First-principles data

r2SCAN meta-GGA run on MnNiZn [I4mm, tetragonal] finished: ρ_calc = 7.81 g cm⁻³, ΔE vs. competing phases = 19 meV/atom, cohesive energy (E_coh) = 3.33 eV atom⁻¹, total density of states (TDOS) at EF = 0.46 per eV per atom
r2SCAN meta-GGA run on Sc3FeAl3Si2 [P-62m, hexagonal] finished: ρ_calc = 3.64 g cm⁻³, ΔE vs. competing phases = -22 meV/atom, cohesive energy (E_coh) = 4.75 eV atom⁻¹, total density of states (TDOS) at EF = 0.24 per eV per atom